compound & space group & functional & density of states within about 0.2 eV of the Fermi level [states/eV per atom] \\
\hline
orthorhombic Sr2Au2Bi & Cmmm, No. 65 & vdW-DF2 & 0.283 \\